DFT results

With r2SCAN+rVV10, we obtain for one CO molecule in hydrogenated amorphous silicon nitride (a-SiN:H, 20 at.% H, Si<sub>44</sub>N<sub>62</sub>H<sub>26</sub> supercell) (energetically preferred site in one glass model, centered 2.11 Å from the nearest atom of the unperturbed network, closest approach C–H at 2.05 Å, guest at rest) (remark: the glass is a bond-switching model; for the intact gas, which may also react with the glass) a highest harmonic vibrational wavenumber of the guest in the rigid glass of 2120 1/cm, a harmonic wavenumber ν̃ of the 2nd highest guest mode in a rigid glass matrix of 240 1/cm, a harmonic wavenumber ν̃ of the 3rd highest guest mode in a rigid glass matrix of 220 1/cm, a 4th highest harmonic frequency from the guest-only partial Hessian of 190 1/cm, a 5th highest harmonic frequency from the guest-only partial Hessian of 150 1/cm and a 6th highest harmonic frequency from the guest-only partial Hessian of 90 1/cm. With transition-state theory on HSE06-D3(BJ)//r2SCAN+rVV10, we obtain for MoO2Cl2 adsorbed on a full inhibitor layer of (diethylamino)trimethylsilane (bound by SiMe3(NEt2) + H* → SiC3H9* + C4H11N; 2.8 per nm²), less one molecule per cell, on amorphous SiO2 with 4.1 OH per nm² (1.45 nm² cell, gas at 10 Pa) (remark: not checked against measurements; one patch of a glass that a learned potential made; the slab has a lower form; with estimated vibrations) a log₁₀ of the equilibrium fractional surface coverage of the undissociated molecule at 400 °C, reactions excluded of -8.5. With r2SCAN+rVV10//rev-vdW-DF2, we obtain for the reaction WBr5* + H* → WBr4* + HBr* on Si-terminated tetragonal WSi2(112) (remark: this method puts whole depositions too far uphill; the surface itself rearranges) a ΔE of reaction with adsorbates at infinite separation of 1.66 eV. With DD-RSH-CAM, we obtain for a Si atom occupying a N lattice site in monoclinic ordered In<sub>0.125</sub>Al<sub>0.875</sub>N (Cm) (ordered alloy, Wyckoff position 2a, coordinated by 4 Al at an average distance of 1.94 Å) (remark: this method missed its lab check on levels) a 300 K emission peak width (FWHM) for capture of a VBM hole by the -1 charge state of 0.54 eV. With B2GP-PLYP-D3(BJ)//ωB97X-D3(BJ), we obtain for the gas-phase dissociative ionization e⁻ + AlCl(NMe2)2 → AlCl(NMe2) + NMe2⁺ + 2 e⁻ (remark: not checked against measurements; a ground state's spin is unsure; the ion is taken intact, though it has a lower isomer) a thermochemical threshold at 0 K of 12.70 eV. Calculations on anatase (TiO<sub>2</sub>)_8 containing 5 substitutional Hf at Ti positions (P2, one SQS, σ<sub>ij</sub> = 0, ideal anatase frame with a ≤ b) with DFT (LDA) (remark: not checked against measurements; includes local shifts around the defects) yield a mean polar off-centring of titanium along the a axis of 0.002 angstrom, an average b-axis polar displacement of titanium atoms of 0.002 angstrom, a mean polar displacement Δ_Ti along c of 0.000 angstrom and an ionic polarization P<sub>ion</sub> (nominal charges) of 0.1 μC cm⁻². With HSE06 ΔSCF on r2SCAN+rVV10 geometries, we obtain for an I atom (bonded to Hf, and to Al of the surface) of intact adsorbed HfI4 on amorphous Al<sub>2</sub>O<sub>3</sub> bearing 7.2 OH groups per square nanometer (at a coverage of 0.90/nm²) (remark: its lab check passed, but had no case like this; one small patch, and a learned potential made the glass; the surface is metastable, as it has a lower form; a bond of the surface opens) a BE(I 3d5/2) relative to E<sub>vac</sub> of the surface prior to adsorption (single-line experimental calibration) of 624.00 eV. With rev-vdW-DF2, we obtain for BH<sub>2</sub>N(C(CH<sub>3</sub>)(NCH(CH<sub>3</sub>)<sub>2</sub>))(CH(CH<sub>3</sub>)<sub>2</sub>)* → iPr-amd* + BH<sub>2</sub>* on Cu(111) (iPr-amd: N,N'-diisopropylacetamidinate) (remark: this method missed its lab check) a transition-state energy relative to the adsorbed reactant of 1.21 eV and an E<sub>TS</sub> − E(gas-phase reactant) of 0.15 eV. With optB88-vdW//rev-vdW-DF2, we obtain for the reaction Ru(chd)* → Ru(cyclo[CH2CHCHCHCHCH])* + H* on Ru(10-15) (chd: 1,3-cyclohexadiene) (remark: this method puts whole depositions too far uphill) a ΔE of reaction with adsorbates at infinite separation of -0.43 eV. Calculations on adsorbed SiClF<sub>3</sub> on the Mo–Si-terminated t-MoSi<sub>2</sub>(110) surface (t = tetragonal) with detailed balance with unit sticking on r2SCAN+rVV10//rev-vdW-DF2 (remark: the same calculation in rev-vdW-DF2 missed its lab check on binding energies) yield a log10 of the thermal desorption rate constant k<sub>des</sub> in s⁻¹ at 200 °C of 10.8, a log10 of the thermal desorption rate constant k<sub>des</sub> in s⁻¹ at 300 °C of 11.6 and a log10 of the thermal desorption rate constant k<sub>des</sub> in s⁻¹ at 400 °C of 12.1. With PBE0-D3(BJ)/SMD//B3LYP-D4, we obtain for HF<sub>2</sub>⁻-induced Si–C bond scission in SiF<sub>3</sub>–CH<sub>3</sub> (low-k OSG cluster model) in aqueous solution (2 added explicit waters, c(etchant) = 1 mol/L, along the associative path) (remark: this method missed its lab check; in ωB97M-V/SMD it lies below a neighboring minimum, so is no barrier from that side) a ΔG(separated reactants → TS2) for Si–F bond formation with transfer of H at 25 °C of 49.7 kJ mol⁻¹. With B2GP-PLYP-D3(BJ)//ωB97X-D3(BJ), we obtain for gaseous Rh(OAc)3 (name: tris(acetato)rhodium) (remark: not checked against measurements) a vertical ionisation energy (VIE) of 8.75 eV, an adiabatic ionization potential of 8.61 eV, an electron affinity at the fixed neutral geometry of 0.27 eV, an adiabatic EA of 1.93 eV and a VDE (anion) of 3.74 eV. With ωB97M-V//PBE0-D3(BJ), we obtain for the gas-phase reaction NiI2 → NiI + I (remark: spin-orbit coupling is treated only roughly) an enthalpy of bond dissociation at 298 K of 210.0 kJ mol⁻¹, a reaction Gibbs free energy at 298 K and 1 bar of 173 kJ mol⁻¹, a reaction Gibbs free energy at 500 K and 1 bar of 147 kJ mol⁻¹ and a reaction Gibbs free energy at 700 K and 1 bar of 120 kJ mol⁻¹. With DFT-r2SCAN, we obtain for substitutional F in diamond (C) (lowest-energy configuration for each charge state) a defect relaxation volume for q = 0 of 7.0 Å^3, a slope of the defect formation energy versus biaxial strain in the (001) plane (tensile positive) for charge state 0 of -353 meV/%, a strain derivative of the defect formation energy for uniaxial stress along [110] (tensile strain positive), charge state 0, minimum over defect orientations of -203 meV/% and a strain sensitivity of the defect formation energy under [110] uniaxial tensile stress, signed maximum over orientations (q = 0) of -145 meV/%. With DFT-r2SCAN, we obtain for O vacancy close to the Si(001)/Si<sub>4</sub>O<sub>5</sub>N<sub>2</sub> interface (1.9 Å into the amorphous Si4O5N2 from interface 1, total charge 0, reaction: among the atoms of Si-Si + H2O, a step that breaks Si-Si and O-H and forms Si-H and Si-H) (remark: one path at one site in one model; not checked against measurements) an energy change of the reaction (products minus reactants) of 0.14 eV. Calculations on the gas-phase dissociation RuBr4⁻ → RuBr3⁻ + Br with ωB97M-V//ωB97X-D3(BJ) (remark: not checked against measurements; a ground state's spin is unsure) yield an energy change on dissociation at 0 K of 1.99 eV.